Calculated properties

hexagonal YPaAs2 [P63/mmc] | DFT-r2SCAN | formation energy: -1.44 eV per atom
HfTi2In2C2 [R-3m] | DFT-r2SCAN | formation energy: -0.73 eV per atom
YPO4 [P21/c] | DFT-r2SCAN | formation energy: -3.26 eV per atom
cubic ScAl [Pm-3m] | DFT-PBEsol | formation energy: -0.43 eV per atom
Zn4B6O12Se [I-43m] | DFT-r2SCAN | formation energy: -2.24 eV per atom
Hf2TaGe2 [P4/mbm] | DFT-r2SCAN | formation energy: -0.70 eV per atom
ZrPt6Sn [Fm-3m] | DFT-r2SCAN | formation energy: -0.72 eV per atom
cubic Sc4CO3 [Pm-3m] | DFT-r2SCAN | formation energy: -2.69 eV per atom
triclinic BaBiO3 [P-1] | DFT-PBEsol | formation energy: -1.84 eV per atom
orthorhombic RuIr2Ga4Sn [Pnn2] | DFT-r2SCAN | formation energy: -0.42 eV per atom
triclinic Sc17Ti4Ta4C21 [P-1] | DFT-r2SCAN | formation energy: -0.72 eV per atom
trigonal Ti9CdTlB16 [P3m1] | DFT-r2SCAN | formation energy: -0.97 eV per atom
rhombohedral Cu3Al4PS6 [R3] | DFT-r2SCAN | formation energy: -0.95 eV per atom
orthorhombic TaAsO4 [Pna21] | DFT-r2SCAN | formation energy: -2.30 eV per atom
monoclinic ThHf2O6 [C2/m] | DFT-r2SCAN | formation energy: -3.87 eV per atom
cubic CsTaW3O12 [P213] | DFT-PBEsol | formation energy: -2.40 eV per atom
hexagonal VS2 [P-62c] | r²SCAN+rVV10 | formation energy: -1.04 eV per atom
K3Sr16Sm5Sb2S22 [Cm] | r²SCAN+rVV10 | formation energy: -2.29 eV per atom
tetragonal Lu2Ta2W3Re2 [I4/mmm] | r²SCAN+rVV10 | formation energy: -0.13 eV per atom
triclinic CdZn4Be3Se8 [P1] | DFT-r2SCAN | formation energy: -0.84 eV per atom
Zr32O9N27 [P3m1] | DFT-r2SCAN | formation energy: -2.23 eV per atom
orthorhombic In2Se5 [P212121] | r²SCAN+D4 | formation energy: -0.46 eV per atom
trigonal CsTi9B12Sb6 [P-31m] | DFT-r2SCAN | formation energy: -0.81 eV per atom
triclinic MgHg2Cd8RhS12 [P1] | r²SCAN+rVV10 | formation energy: -0.66 eV per atom
monoclinic Nb3Cu2Tl2 [P2/m] | DFT-r2SCAN | formation energy: 0.09 eV per atom
Bi2NiO6 [P312] | r²SCAN+U | formation energy: -0.98 eV per atom
Ag15CuCd8Ge8OSe31 [P1] | HSEsol | formation energy: -0.39 eV per atom
orthorhombic YCrWO6 [Pna21] | DFT-r2SCAN | formation energy: -2.88 eV per atom
CdSiP2 [I-42d] | DFT-HSE06 | formation energy: -0.27 eV per atom; vs experiment: formation enthalpy = -108.8 kJ/mol
rhombohedral KErTe2 [R-3m] | r²SCAN+rVV10 | formation energy: -1.64 eV per atom
tetragonal ZnB2O4 [I-4] | DFT-r2SCAN | formation energy: -2.32 eV per atom
tetragonal AgMg2AlS4 [I-4] | DFT-r2SCAN | formation energy: -1.27 eV per atom